scalar-relativistic r2SCAN run on beryllium–lead neutral-atom pair in isolation, lowest of the calculated electronic states finished: energy of the next electron configuration found above the lowest at 2.2 Å separation = 0.85 eV
scalar-relativistic r2SCAN run on zinc–cesium neutral-atom pair in isolation, lowest of the calculated electronic states finished: energy of the next electron configuration found above the lowest at 1.2 Å separation = 0.63 eV, energy of the next electron configuration found above the lowest at 1.3 Å separation = 0.57 eV, energy of the next electron configuration found above the lowest at 1.4 Å separation = 0.56 eV, energy of the next electron configuration found above the lowest at 1.5 Å separation = 0.60 eV, energy of the next electron configuration found above the lowest at 1.6 Å separation = 0.68 eV, energy of the next electron configuration found above the lowest at 1.8 Å separation = 0.90 eV
scalar-relativistic r2SCAN run on copper–selenium neutral-atom pair in isolation, lowest of the calculated electronic states finished: energy of the next electron configuration found above the lowest at 0.25 Å separation = 0.79 eV, energy of the next electron configuration found above the lowest at 0.35 Å separation = 0.92 eV, energy of the next electron configuration found above the lowest at 0.4 Å separation = 0.98 eV, energy of the next electron configuration found above the lowest at 0.5 Å separation = 0.78 eV, energy of the next electron configuration found above the lowest at 1.1 Å separation = 0.19 eV, energy of the next electron configuration found above the lowest at 1.2 Å separation = 0.42 eV
scalar-relativistic r2SCAN run on potassium–rhodium neutral-atom pair in isolation, lowest of the calculated electronic states finished: energy of the next electron configuration found above the lowest at 2.2 Å separation = 0.22 eV
scalar-relativistic r2SCAN run on arsenic–rhenium neutral-atom pair in isolation, lowest of the calculated electronic states finished: energy of the next electron configuration found above the lowest at 1.5 Å separation = 0.43 eV, energy of the next electron configuration found above the lowest at 1.6 Å separation = 0.61 eV, energy of the next electron configuration found above the lowest at 1.8 Å separation = 0.71 eV, energy of the next electron configuration found above the lowest at 2 Å separation = 0.35 eV, energy of the next electron configuration found above the lowest at 2.2 Å separation = 0.05 eV
scalar-relativistic r2SCAN run on sodium–cesium neutral-atom pair in isolation, lowest of the calculated electronic states finished: energy of the next electron configuration found above the lowest at 1.6 Å separation = 0.84 eV, energy of the next electron configuration found above the lowest at 1.8 Å separation = 0.76 eV, energy of the next electron configuration found above the lowest at 2 Å separation = 0.68 eV, energy of the next electron configuration found above the lowest at 2.2 Å separation = 0.63 eV, energy of the next electron configuration found above the lowest at 2.4 Å separation = 0.64 eV, energy of the next electron configuration found above the lowest at 2.6 Å separation = 0.68 eV
scalar-relativistic r2SCAN run on ruthenium–osmium neutral-atom pair in isolation, lowest of the calculated electronic states finished: energy of the next electron configuration found above the lowest at 1.6 Å separation = 0.19 eV, energy of the next electron configuration found above the lowest at 1.8 Å separation = 0.20 eV, energy of the next electron configuration found above the lowest at 2 Å separation = 0.06 eV
scalar-relativistic r2SCAN run on boron–lutetium neutral-atom pair in isolation, lowest of the calculated electronic states finished: energy of the next electron configuration found above the lowest at 1.5 Å separation = 0.50 eV, energy of the next electron configuration found above the lowest at 1.6 Å separation = 0.02 eV, energy of the next electron configuration found above the lowest at 1.8 Å separation = 0.18 eV, energy of the next electron configuration found above the lowest at 2 Å separation = 0.66 eV
scalar-relativistic r2SCAN run on carbon–nitrogen neutral-atom pair in isolation, lowest of the calculated electronic states finished: energy of the next electron configuration found above the lowest at 0.05 Å separation = 0.78 eV, energy of the next electron configuration found above the lowest at 0.1 Å separation = 0.98 eV, energy of the next electron configuration found above the lowest at 0.25 Å separation = 0.88 eV, energy of the next electron configuration found above the lowest at 0.3 Å separation = 0.73 eV, energy of the next electron configuration found above the lowest at 0.35 Å separation = 0.66 eV, energy of the next electron configuration found above the lowest at 0.4 Å separation = 0.76 eV
scalar-relativistic r2SCAN run on niobium–platinum neutral-atom pair in isolation, lowest of the calculated electronic states finished: energy of the next electron configuration found above the lowest at 0.35 Å separation = 0.38 eV, energy of the next electron configuration found above the lowest at 0.4 Å separation = 0.92 eV, energy of the next electron configuration found above the lowest at 0.45 Å separation = 0.21 eV, energy of the next electron configuration found above the lowest at 0.5 Å separation = 0.92 eV, energy of the next electron configuration found above the lowest at 0.6 Å separation = 0.26 eV, energy of the next electron configuration found above the lowest at 0.8 Å separation = 0.04 eV
scalar-relativistic r2SCAN run on calcium–antimony neutral-atom pair in isolation, lowest of the calculated electronic states finished: energy of the next electron configuration found above the lowest at 0.9 Å separation = 0.81 eV, energy of the next electron configuration found above the lowest at 1 Å separation = 0.23 eV, energy of the next electron configuration found above the lowest at 1.2 Å separation = 0.89 eV, energy of the next electron configuration found above the lowest at 1.3 Å separation = 0.05 eV, energy of the next electron configuration found above the lowest at 1.4 Å separation = 0.72 eV, energy of the next electron configuration found above the lowest at 2.2 Å separation = 0.35 eV
scalar-relativistic r2SCAN run on cobalt–silver neutral-atom pair in isolation, lowest of the calculated electronic states finished: energy of the next electron configuration found above the lowest at 1 Å separation = 0.09 eV, energy of the next electron configuration found above the lowest at 1.1 Å separation = 0.21 eV, energy of the next electron configuration found above the lowest at 1.2 Å separation = 0.27 eV, energy of the next electron configuration found above the lowest at 1.3 Å separation = 0.37 eV, energy of the next electron configuration found above the lowest at 1.4 Å separation = 0.24 eV, energy of the next electron configuration found above the lowest at 1.5 Å separation = 0.19 eV
scalar-relativistic r2SCAN run on nitrogen–copper neutral-atom pair in isolation, lowest of the calculated electronic states finished: energy of the next electron configuration found above the lowest at 0.4 Å separation = 0.39 eV, energy of the next electron configuration found above the lowest at 0.5 Å separation = 0.84 eV, energy of the next electron configuration found above the lowest at 0.6 Å separation = 0.39 eV, energy of the next electron configuration found above the lowest at 0.7 Å separation = 0.01 eV, energy of the next electron configuration found above the lowest at 0.8 Å separation = 0.16 eV, energy of the next electron configuration found above the lowest at 0.9 Å separation = 0.08 eV
scalar-relativistic r2SCAN run on titanium–gallium neutral-atom pair in isolation, lowest of the calculated electronic states finished: energy of the next electron configuration found above the lowest at 0.6 Å separation = 0.18 eV, energy of the next electron configuration found above the lowest at 0.7 Å separation = 0.78 eV, energy of the next electron configuration found above the lowest at 0.8 Å separation = 0.51 eV, energy of the next electron configuration found above the lowest at 0.9 Å separation = 0.27 eV, energy of the next electron configuration found above the lowest at 1 Å separation = 0.50 eV, energy of the next electron configuration found above the lowest at 1.1 Å separation = 0.07 eV
scalar-relativistic r2SCAN run on calcium–rubidium neutral-atom pair in isolation, lowest of the calculated electronic states finished: energy of the next electron configuration found above the lowest at 1 Å separation = 0.47 eV, energy of the next electron configuration found above the lowest at 1.2 Å separation = 0.19 eV, energy of the next electron configuration found above the lowest at 1.3 Å separation = 0.40 eV, energy of the next electron configuration found above the lowest at 1.4 Å separation = 0.17 eV, energy of the next electron configuration found above the lowest at 1.5 Å separation = 0.04 eV, energy of the next electron configuration found above the lowest at 1.6 Å separation = 0.04 eV
scalar-relativistic r2SCAN run on an isolated pair of neutral Ba and Lu atoms, lowest electronic state found finished: energy of the next electron configuration found above the lowest at 2.2 Å separation = 0.07 eV, energy of the next electron configuration found above the lowest at 2.4 Å separation = 0.24 eV, energy of the next electron configuration found above the lowest at 2.6 Å separation = 0.30 eV, energy of the next electron configuration found above the lowest at 2.8 Å separation = 0.37 eV